DFT results

* HfTiNb<sub>2</sub>N<sub>4</sub> [P2/m], -0.75% biaxial strain in the (001) plane: PBEsol computed band gap E<sub>g</sub> 0.00 eV
* VAsBr [P3m1]: optB88-vdW DOS near E<sub>F</sub> (about ±0.2 eV) 0.713 states/eV per atom, avg. Fermi velocity v<sub>F</sub> 2.109 10⁵ m/s, spin polarization P close to the Fermi level 26.00 %, largest on-site spin moment 0.723 μ_B
* 2H-SiC, -2% biaxial strain in the (0001) plane: PBEsol E<sub>strain</sub> 16.34 meV/atom, ⟨σ<sub>∥</sub>⟩ (tension positive) -13.05 GPa
* TiVGe<sub>4</sub> [F222]: PBEsol volume 14.9 Å3/atom
* SnSi<sub>5</sub> [I-4m2]: GFN1-xTB (tight binding) C44 42.08 GPa
* Sr<sub>2</sub>TiNbSe<sub>6</sub> [P-3m1], on the lattice of Ba2TiNbSe6: PW91 electronic density of states at the Fermi level N(E<sub>F</sub>) 0.149 states/eV per atom
* InTe, 2D form: PBE electron effective mass 0.14 m_0
* RbLaAu<sub>4</sub>O<sub>8</sub> [I-4]: PBEsol (remark: doubtful) hole effective mass (harmonic mean over directions) 3.159 m_0